Crystal  Method  Remark  Result
La2O2Te(101)/hexagonal MoTe2(0001) interface  r2SCAN+rVV10 with HSE06 band edges  -  valence offset (film less substrate) 0.657 eV; conduction offset (film less substrate) 2.07 eV
1L WSSe (S side down) on a TiSe2 electrode  r2SCAN+rVV10 with HSE06 band edges  this method failed a lab check: a barrier's change between two contacts, against spectra  electron barrier 1.37 eV; hole barrier 0.558 eV
InPO4(011)/zinc-blende BN(110) interface  r2SCAN+rVV10 with HSE06 band edges  -  valence offset (film less substrate) -0.938 eV; conduction offset (film less substrate) -2.20 eV
Cd0.75Mg0.25Te/InSb on In0.75Al0.25Sb(110)  HSE06+SOC  -  hole barrier from the first layer into the second -0.960 eV; computed first layer's gap 1.66 eV